Computed values

formula  space group  case  functional  result
Mn3ZnF8  No. 111  -2.4% uniaxial strain along [001]  DFT-PBEsol  lattice constant a 5.207 Å; lattice parameter c 5.047 Å; density ρ 4.638 g cm⁻³; average distance from each atom to its closest neighbor 2.042 Å; smallest first-neighbour distance of manganese 2.096 Å; longest Mn–X distance (X = first-shell neighbor) 2.400 Å
Sn3GeO4  No. 8  -  rev-vdW-DF2  lattice constant a 5.024 Å; unit cell dimension b 4.623 Å; lattice parameter c 11.83 Å; density ρ 5.958 g cm⁻³; average distance from each atom to its closest neighbor 2.082 Å; lattice parameter β (conventional cell) 91.31 °
Mg5Zn2O7  No. 139  -2.4% uniaxial strain along [001]  DFT-PBE  lattice constant a 3.048 Å; lattice parameter c 29.18 Å; density ρ 4.463 g cm⁻³; average distance from each atom to its closest neighbor 2.077 Å; smallest first-neighbour distance of magnesium 2.059 Å; longest Mg–X distance (X = first-shell neighbor) 2.156 Å
Mg3Cd3Zn2S8  No. 12  -  DFT-PBE  lattice constant a 24.65 Å; unit cell dimension b 3.741 Å; lattice parameter c 6.508 Å; density ρ 4.431 g cm⁻³; average distance from each atom to its closest neighbor 2.610 Å; lattice parameter β (conventional cell) 95.12 °